Simulation summary

Mn₁₅Cr₂Zr₂ (Cm, no. 8) / r2SCAN meta-GGA / formation energy 0.03 eV per atom
Y2ScZrO (P4/mmm) / r2SCAN meta-GGA / formation energy -1.19 eV per atom
Zn₂Hf₄CN (P3̄m1, no. 164) / r2SCAN meta-GGA / formation energy -0.82 eV per atom
Ca4AgIn3 (P4/mmm) / r2SCAN meta-GGA / formation energy -0.50 eV per atom
Cs₃PuO₄(OH)₂·3H₂O (C2/c, no. 15) / r2SCAN+U / formation energy -1.62 eV per atom
Fe₄Sc₃P₄ (Immm, no. 71) / r2SCAN meta-GGA / formation energy -0.95 eV per atom
Au3Ge4 (C2/m) / r2SCAN meta-GGA / formation energy 0.13 eV per atom
ZnGa3Sb4 (I-42m) / r2SCAN+rVV10 / formation energy -0.14 eV per atom
CoCrO3 (R-3) / r2SCAN+U / formation energy -1.77 eV per atom
AlEuB₃O₇ (Cmme, no. 67) / r2SCAN meta-GGA / formation energy -2.93 eV per atom
Cu₄PtNi₄ (I4/mmm, no. 139) / r2SCAN meta-GGA / formation energy 0.01 eV per atom
RhZr₂Y (Immm, no. 71) / r2SCAN meta-GGA / formation energy -0.39 eV per atom
TiFe₂Sr₃O₉ (P4/mmm, no. 123) / r2SCAN+U / formation energy -2.64 eV per atom
Ba7H12At2 (P-6) / r2SCAN meta-GGA / formation energy -0.82 eV per atom
Rh₂YbSiP (I4mm, no. 107) / r2SCAN meta-GGA / formation energy -1.17 eV per atom
PtCoV (Cmcm, no. 63) / r2SCAN meta-GGA / formation energy -0.34 eV per atom